First-principles data

According to ωB97M-V//ωB97X-D3(BJ), the gas-phase dissociative ionization e⁻ + Cu(vtms) → Cu + SiMe3(vinyl)⁺ + 2 e⁻ (vtms: vinyltrimethylsilane) (remark: not checked against measurements; unsure, as CCSD(T) disagrees) has a thermochemical threshold at 0 K of 9.46 eV.
At the ωB97M-V//ωB97X-D3(BJ) level, the gas-phase dissociative electron attachment e⁻ + ZnCl(dmp) → ZnCl + dmp⁻ (dmp: 3-dimethylaminopropyl) (remark: not checked against measurements) shows a thermochemical threshold at 0 K of 3.56 eV.
According to r2SCAN-D4//ωB97X-D3(BJ), the gas-phase dissociative electron attachment e⁻ + GeMe(NH2)2 → Ge(NH2)2 + CH3⁻ (remark: not checked against measurements) has a thermochemical threshold at 0 K of 1.14 eV.
According to r2SCAN-D4//ωB97X-D3(BJ), the ionizing collision of an electron with a free AuCl(CO) molecule producing Au(CO) + Cl⁺ + 2e (remark: not checked against measurements) has a thermochemical threshold at 0 K of 17.71 eV.
At the PBE0-D3(BJ)//ωB97X-D3(BJ) level, the gas-phase ion-pair formation e⁻ + SiHClBrI → SiHClI⁺ + Br⁻ + e⁻ (remark: not checked against measurements) shows a thermochemical threshold at 0 K of 8.17 eV.
At the ωB97M-V//ωB97X-D3(BJ) level, the ionizing collision of an electron with a free CH2FBr molecule producing CHFBr + H⁺ + 2e shows a thermochemical threshold at 0 K of 17.67 eV.
According to PBE0-D3(BJ)//ωB97X-D3(BJ), the electron-induced dipolar dissociation of gaseous SbO(OH)2 into O⁻ and Sb(OH)2⁺ (remark: not checked against measurements) has a thermochemical threshold at 0 K of 9.29 eV.
At the r2SCAN-D4//ωB97X-D3(BJ) level, the gas-phase dissociative ionization e⁻ + Ge(O)Me → GeMe + O⁺ + 2 e⁻ (remark: not checked against measurements) shows a thermochemical threshold at 0 K of 18.57 eV.
According to CCSD(T)//ωB97X-D3(BJ), the gas-phase electron-impact dissociative ionization Mo(CO)2(PH3) + e⁻ → PH3⁺ + Mo(CO)2 + 2e⁻ (remark: not checked against measurements; some of this molecule's thresholds have a large triples correction; a ground state's spin is unsure) has a thermochemical threshold at 0 K of 11.79 eV.
According to PBE0-D3(BJ)//ωB97X-D3(BJ), the gas-phase dissociative ionization e⁻ + CH2=NH → CH2⁺ + NH + 2 e⁻ (parent molecule: methanimine) has a thermochemical threshold at 0 K of 17.01 eV.
At the r2SCAN-D4//ωB97X-D3(BJ) level, the electron-induced dipolar dissociation of gaseous C6F6 into F⁻ and C6F5⁺ (parent molecule: hexafluorobenzene) (remark: not checked against measurements; a ground state's spin is unsure) shows a thermochemical threshold at 0 K of 11.17 eV.
According to CCSD(T)//ωB97X-D3(BJ), the gas-phase ion-pair formation e⁻ + Al(NMe2) → Al⁺ + NMe2⁻ + e⁻ (remark: not checked against measurements) has a thermochemical threshold at 0 K of 9.26 eV.
At the B2GP-PLYP-D3(BJ)//ωB97X-D3(BJ) level, the reaction CH3CF3(g) + e⁻ → CF3(g) + CH3⁻(g) (parent molecule: 1,1,1-trifluoroethane) (remark: not checked against measurements) shows a thermochemical threshold at 0 K of 4.31 eV.
According to PBE0-D3(BJ)//ωB97X-D3(BJ), the gas-phase dissociative electron attachment e⁻ + PCl2(NEtMe) → PCl2⁻ + NEtMe (remark: not checked against measurements) has a thermochemical threshold at 0 K of 1.46 eV.
At the CCSD(T)//ωB97X-D3(BJ) level, the gas-phase dissociative electron attachment e⁻ + PH2(OtBu) → PH2⁻ + OtBu (remark: not checked against measurements) shows a thermochemical threshold at 0 K of 2.17 eV.
At the r2SCAN-D4//ωB97X-D3(BJ) level, electron-impact cracking of MoCl(NH2) gas to MoCl⁺ + NH2 + 2e⁻ (remark: not checked against measurements) shows a thermochemical threshold at 0 K of 11.60 eV.